crystal	case	method	magnetic moment [μB per atom]
Y₃FeAg	thin (010)-oriented layer, slab thickness of about 8 Å, indexed in the ordered cell, Ag atoms nearest the surface replaced with Au	PBEsol	0.04